Computed values

BaSrTi2O6 [Amm2], +1.2% biaxial strain in the (001) plane
functional: r2SCAN
remark: without LO-TO splitting
highest phonon wavenumber at q = 0 (without LO–TO splitting): 687 cm^-1

K2TaSbO6 [P4/mmm, No. 123]
functional: PBEsol
remark: without LO-TO splitting
highest phonon wavenumber at q = 0 (without LO–TO splitting): 808 cm^-1

Sr2TaSnO6 [P4/mmm]
functional: MACE-MPA-0 (machine-learned potential)
remark: without LO-TO splitting
highest phonon wavenumber at q = 0 (without LO–TO splitting): 562 cm^-1

BiGaO3 [I4/mcm, No. 140]
functional: PBE
remark: without LO-TO splitting
highest phonon wavenumber at q = 0 (without LO–TO splitting): 670 cm^-1